Calculated properties

formula  symmetry  system  functional  remark  result
the reaction CH3CH2OH* → CH3CHOH* + H* on Rh(111) precovered with 1.9 (MeCp) per nm²  -  1.57 nm² cell  harmonic transition-state theory on RPBE//rev-vdW-DF2  the reactant is unbound in this method, so this means little  lg(k_fwd/s⁻¹) at 200 °C 6.0; lg(k_fwd/s⁻¹) at 300 °C 7.3; lg(k_fwd/s⁻¹) at 400 °C 8.2
amorphous Ga-Zn oxide (Ga:Zn = 1:2)  -  O atom (bonded to 4 Zn; 3.06 Å from the defect) at interstitial H (charge -1; as H on metal; nearest metals Zn at 1.6 Å, Zn at 1.7 Å, Zn at 2.9 Å, Zn at 3.1 Å and Ga at 3.2 Å)  DFT-r2SCAN  not checked against measurements; a learned potential made the glass; usually not the lowest form at this charge; without the cell's charged background, about 0.2 eV higher per unit of positive charge; with the core hole its sign may differ  initial-state contribution to the O 1s binding energy shift from the average over O atoms in the defect-free film -0.36 eV; ΔEB(O 1s, initial state) with respect to the same site in the defect-free cell -0.18 eV
α-aluminium oxide  -  (F_O + Ge_Al) complex, charge +1, spin 1/2, about C1 symmetry, nucleus: F with 3 Al at 1.82 to 2.12 Å, part of the defect, 2.3 Å from the atom with the most spin  PBEsol on HSE06 geometries  this charge is never the stable one  site spin magnetisation (Voronoi-cell integration) 0.090 electrons
clean Pd(111)  -  Hf atom (bonded to 4 N, and to 2 Pd of the surface) of intact adsorbed Hf(NMe2)4, coverage 0.95 × 10¹⁴ cm⁻²  PBEsol ΔSCF on r2SCAN+rVV10 geometries  not checked against measurements; less sure for a transition metal in a compound  ΔBE(Hf 4f7/2) + Φ(adsorbate-free surface), relative to Hf coordinated to 4 N in gaseous Hf(NMe2)4 0.38 eV
amorphous In-Ga-Zn oxide (In:Ga:Zn = 1:1:2)  -  O atom (neighbours Ga at 1.82 Å (which has 4 O), Zn at 1.93 Å (4 O), In at 2.04 Å (5 O)), defect-free, quenched sample 5, 1 eV broadening, energy scale calibrated to ZnO's measured peak  r2SCAN with a full core hole  such values missed their lab check; a learned potential made the glass  O K-edge onset energy (σ = 0.25 Mb) 531.97 eV; centroid energy of the O K-edge absorption spectrum between 528 and 548 eV 538.82 eV; O K-edge XANES peak energy (peak 1 of 3) 534.5 eV; position of the 2nd of 3 oxygen K-edge absorption peaks 536.9 eV; O K-edge absorption peak energy (3rd of 3 peaks) 540.9 eV
SiH3N(CH3)2* → N(CH3)2* + SiH3* on tetragonal WSi2(112) (Si-terminated) with 6.4 Br/nm² preadsorbed  -  1.24 nm² of surface per periodic cell  r2SCAN+rVV10//rev-vdW-DF2  the same calculation in rev-vdW-DF2 missed its lab check on clean surfaces' barriers; the layer has a lower arrangement that the search missed; the surface itself rearranges  energy of the activated complex relative to the reactant in the gas phase 1.31 eV
gallium(III) antimonide  F-43m, no. 216  relaxed [100] tensile loading at a fixed hydrostatic pressure of 4 GPa, with the pressurized crystal as the stress and strain reference  DFT-PBEsol  -  true stress σ at a tensile strain of 1% 0.62 GPa; true stress σ at a tensile strain of 2.5% 1.60 GPa; true stress σ at a tensile strain of 5% 3.33 GPa; true stress σ at a tensile strain of 7.5% 5.11 GPa; true stress σ at a tensile strain of 10% 6.87 GPa; true stress σ at a tensile strain of 12.5% 8.55 GPa
In-Ga-Zn oxide (amorphous, 3:2:1 metal atomic ratio)  -  In atom (bonded to 5 O; to 4 O without the defect; 3.42 Å from the defect) at an O vacancy (charge +2; the missing O was bonded to 2 In, 1 Ga and 1 Zn; nearest metals Ga at 2.0 Å, In at 2.1 Å, Zn at 2.2 Å, In at 2.2 Å and In at 3.4 Å)  DFT-r2SCAN  such values missed their lab check, which had only other elements; a learned potential made the glass; the sign means little, as η is near 1  ¹¹⁵In NQCC (C_Q) -300 MHz; ηQ 0.95
bond scission HCOOH* → COOH* + H* on Mo(110) bearing 1.1 coadsorbed toluene per nm²  -  1.75 nm² of surface per periodic cell  rev-vdW-DF2  the barrier may be too high, as the path starts above the reactants' lowest state  transition-state C–H bond length for the bond being broken 1.42 Å; magnitude of the imaginary vibrational wavenumber at the saddle point, slab kept rigid 572 cm^-1; q_Bader(ads) at the TS -1.00 e; ZPE correction to the forward barrier -0.14 eV
SiMe3Cl adsorbed on GaN(0001), with three F for every four top Ga atoms  -  coverage 0.95 per nm², intact  ωB97M-V//r2SCAN+rVV10  not checked against measurements; the slab has an unscreened polarization field; at best metastable, as a reacted form is lower in r2SCAN+rVV10; a bond of the surface opens  adsorption energy E_ads (negative = exothermic) -1.28 eV
monoclinic zirconium oxide  P2_1/c, no. 14  (Hf_Zr + N_O) complex, charge 0, spin 1/2, on the O site with 3 Zr at a mean 2.09 Å, about C1 symmetry, nucleus: O with 3 Zr at 2.17 to 2.27 Å and 1 Hf at 2.24 Å, 2.96 Å from the atom with the most spin  DFT-HSE06  this charge is never the stable one  ¹⁷O A_iso -5.05 MHz; anisotropic ¹⁷O hyperfine coupling constant b (A∥ = a + 2b) -2.37 MHz; ¹⁷O quadrupolar coupling constant CQ -0.84 MHz; quadrupolar asymmetry parameter ηQ 0.81; site spin magnetisation (Voronoi-cell integration) 0.014 electrons; s-orbital spin population in the atom's PAW sphere 0.001 electrons
an intermediate of the gas-phase reaction WF6 + Si(NH2)(OSiH3)3 → W(NH2)F5 + SiF(OSiH3)3  -  singlet, with both the old and the new bonds; second reactant: a molecular model of an amino group on oxide; surface modeled: silicon oxynitride  ωB97X-D3(BJ)  -  distance between the W and F atoms whose bond is broken in the reaction 2.17 Å; Mayer bond order of the W–F bond broken in the reaction 0.39; distance between the Si and N atoms whose bond is broken in the reaction 1.94 Å; Mayer bond order of the Si–N bond broken in the reaction 0.83; distance between the W and N atoms that become bonded in the reaction 2.12 Å; Mayer bond order of the W–N bond formed in the reaction 0.79
polar orthorhombic (Pca21) Hf0.5Zr0.5O2 with Ba on 6.25% of the cation sites and compensating vacancies on 3.12% of the O sites  -  in-plane lattice fixed to the polar phase's (111) plane at +2% biaxial strain, most stable orientation of this phase, one Hf15Zr15Ba2O62 special quasirandom structure  DFT-PBEsol  not checked against measurements; the polar phase is strongly distorted; the best-oriented polar phase is strongly distorted  energy difference from the polar Pca2_1 film, E − E_film(Pca2_1) 0.0 meV per formula unit
HfO2 (amorphous, 6.7 surface OH per nm²)  -  N atom (in C8H24N4Ta; bonded to 2 C and Ta; one of 3 alike) of the adsorbed product of the step O-H* + Ta(NMe2)5 → O-Ta(NMe2)4* + HNMe2, coverage 0.84 × 10¹⁴ cm⁻²  PBEsol ΔSCF on r2SCAN+rVV10 geometries  its lab check passed, but had no case like this; one small patch, and a learned potential made the glass; the product may have lower forms  binding energy Eb of the nitrogen 1s level with respect to the vacuum level of the surface without adsorbates (calibrated to one measured line) 402.86 eV
am-InGaZnO4  -  O atom (bonded to 3 In; 3.32 Å from the defect) at an O vacancy with one H 2.3 Å away (charge -1; as H on metal; the missing O was bonded to 3 In and 1 Ga; the metals nearest to the vacant site are In at 1.9 Å, In at 1.9 Å, Ga at 2.1 Å, In at 2.6 Å and Ga at 3.6 Å)  LAK on r2SCAN geometries  such values missed their lab check; a learned potential made the glass; it may ionize in a larger cell; metals trap two of the electrons, and in HSE06 such forms are almost never as stable as charge +1  electric quadrupole coupling constant C_Q of the O-17 nucleus 4.25 MHz
CuAu-ordered GaAlAs2  P-4m2, no. 115  Fe_i, atomically ordered alloy  DFT-HSE06  a lower state may be missing; a charge may not be stable; this method missed its lab check  most positive stable charge 2 e
clean hexagonal La2O3(0001)  -  C atom (bonded to O and Mo; one of 4 alike) of intact adsorbed Mo(CO)6, coverage 0.83 × 10¹⁴ cm⁻²  PBEsol ΔSCF on r2SCAN+rVV10 geometries  its lab check passed, but had no case like this; a bond of the surface opens; a little less sure, as it converged slowly  binding energy Eb of the carbon 1s level with respect to the vacuum level of the surface without adsorbates (calibrated to one measured line) 291.06 eV
C_O near the a-SiO2/a-InGaZnO4 interface (model 2)  -  d_int = 3.4 Å (in a-InGaZnO4, from interface #2)  TASK  one site in one model; a metastable level in HSE06; the glass itself may hold the carrier; includes a wider rearrangement of the stack; the same calculation in HSE06 missed its lab check  (+2/+1) charge transition level above the a-InGaZnO4 VBM 1.77 eV; (+1/0) charge transition level above the a-InGaZnO4 VBM 2.00 eV
O vacancy with added 2 H near the interface of SiO2 on Si(001) (model 2)  -  d_int = 1.4 Å (in a-SiO2, from interface #1)  HISS  one site in one model; one charge is only metastable; the passivant doesn't stay bonded at the defect; the same calculation in HSE06 missed its lab check  E(+2/0) − EV, with EV of Si -1.27 eV; E(+1/0) − EV, with EV of Si -3.35 eV
lone Nb adatom at a square-microfaceted A step on Ir(111)  -  -  r2SCAN+rVV10  -  closest Ir contact distance at the base of the step 2.49 Å; q_Bader at the step foot 1.36 e; unsigned Hirshfeld atomic spin moment at the foot of the step 0.00 Bohr magnetons
Co(Me-amd)2 adsorbed on Co/Si-terminated CoSi(100) precovered with 20.5 Co per nm²  -  1.56 nm² cell, Me-amd: N,N'-dimethylacetamidinate  RPBE//rev-vdW-DF2  the same calculation in rev-vdW-DF2 missed its lab check on clean surfaces; may include the slab's own magnetism  E_ads (negative if bound) -2.67 eV; weakening of adsorption relative to the clean surface (positive if weaker) -0.24 eV
ruthenium metal  P6_3/mmc, no. 194  substitutional Al-P pair (both on Ru sites), supercell size 96 sites, actual separation 5.00 Å, lattice-site separation 5.06 Å, 1 shared neighboring host atom  PBEsol on rescaled r2SCAN geometries  the same calculation in r2SCAN missed its lab check on indium's pairs in Cu and Ag; the interaction reaches far, so further shells and periodic images may matter  binding energy (positive for attraction) 0.097 eV
Ni(CO)4 on the CH3-modified NiSi2(111) slab (silicon termination, initial CH3 surface density 5.2 per nm²)  -  1.15 nm² of surface per periodic cell  rev-vdW-DF2  this method missed its lab check on clean surfaces  E_ads (negative if bound) -0.36 eV; weakening of adsorption relative to the clean surface (positive if weaker) 0.01 eV
the gas-phase ligand exchange TiF4 + In(CH3)3 → Ti(CH3)F3 + In(CH3)2F  -  -  ωB97M-V//ωB97X-D3(BJ)  not checked against measurements; the saddle lies below the separated products; a lower saddle may exist  activation enthalpy at 298 K relative to the separated reactants on the singlet surface -0.1 kJ mol⁻¹
amorphous In-Ga-Zn oxide (In:Ga:Zn = 3:1:1)  -  In atom (bonded to 5 O; to 6 O without the defect; 2.65 Å from the defect) at interstitial H (charge +1; as a hydroxyl; nearest metals Zn at 2.3 Å, Zn at 2.5 Å, In at 2.6 Å, In at 2.8 Å and In at 2.8 Å)  LAK on r2SCAN geometries  such values missed their lab check, which had only other elements; a learned potential made the glass; includes a lasting rearrangement of the glass; the sign means little, as η is near 1  ¹¹⁵In NQCC (C_Q) 198 MHz
am-Ga2O3  -  O atom (bonded to 3 Ga at 1.81 to 2.01 Å), quenched, defect-free, sample ID 6  LAK on r2SCAN geometries  such values missed their lab check; a learned potential made the glass  electric quadrupole coupling constant C_Q of the O-17 nucleus 5.07 MHz
ZrC  Fm-3m  Re migration by the vacancy mechanism, on Zr's site, paired with a vacancy of Zr  optB86b-vdW on r2SCAN geometries  the same calculation in r2SCAN missed its lab check; a lower path may be missing  activation energy of diffusion at a fixed vacancy concentration 4.03 eV
rock-salt ZrN  Fm-3m  F migration by the vacancy mechanism, path: the lowest for long-range travel, on N's site, paired with a vacancy of N  DFT-r2SCAN  not checked against measurements  lowest principal value of the elastic dipole difference, saddle point minus orientation-averaged ground state (positive = expansive) 3.6 eV; ΔP2 (ΔP1 ≤ ΔP2 ≤ ΔP3), principal values of the saddle-point elastic dipole minus the orientation-averaged ground-state dipole, positive = expansive 9.7 eV; largest principal value of the saddle-point elastic dipole tensor relative to the orientationally averaged ground-state dipole tensor (positive for lattice expansion) 18.0 eV
am-In2O3  -  O atom (bonded to 4 In; 3.79 Å from the defect) at two interstitial H from a split H2 (charge 0; as one H on metal and a hydroxyl; the metals nearest to either H are In at 1.7 Å, In at 2.7 Å, In at 2.8 Å, In at 2.9 Å and In at 3.2 Å)  DFT-r2SCAN  not checked against measurements; a learned potential made the glass; includes a lasting rearrangement of the glass; with the core hole its sign may differ  initial-state contribution to the O 1s binding energy shift from the average over O atoms in the defect-free film 0.14 eV; ΔEB(O 1s, initial state) with respect to the same site in the defect-free cell 0.11 eV
elemental silicon  -  Mg_i, charge +1, spin 1/2, about Td symmetry, nucleus: Si with 4 Si at 2.36 to 2.43 Å and 1 Mg at 2.78 Å, 2.78 Å from the atom with the most spin, mean of 6 alike  PBEsol on HSE06 geometries  probably depends on the cell's size; sensitive to the k-mesh; rough, as it's sensitive to the k-mesh; the isotropic part lacks core polarization  isotropic part of the ²⁹Si hyperfine tensor -14.0 MHz; anisotropic HF interaction constant b for ²⁹Si (defined by A∥ = a + 2b) 0.10 MHz
gaseous Si(SiCl3)Cl2  -  name: dichloro(trichlorosilyl)silicon  binary-encounter-Bethe (BEB) theory on Hartree-Fock orbitals with an ωB97M-V threshold  this method missed its lab check  maximum total ionisation cross section by electron impact 19.9 Å²
indium zinc oxide (amorphous, 5 In per 1 Zn)  -  In atom (bonded to 6 O; 3.73 Å from the defect) at interstitial H (charge -1; as H on metal; nearest metals In at 1.8 Å, In at 1.9 Å, In at 2.1 Å, Zn at 3.1 Å and In at 3.4 Å)  DFT-r2SCAN  not checked against measurements; a learned potential made the glass; the structure isn't a minimum in HSE06; usually not the lowest form at this charge; without the cell's charged background, about 0.2 eV higher per unit of positive charge; with the core hole its sign may differ  initial-state contribution to the In 1s binding energy shift from the average over In atoms in the defect-free film 0.16 eV; ΔEB(In 1s, initial state) with respect to the same site in the defect-free cell 0.01 eV